{"compound": "Zn3Ta2O8", "space_group": "C2/c", "system": "(110) surface, ending in 2 O over Zn, from the bulk band edges", "method": "HSE06", "electron affinity [eV]": 3.01}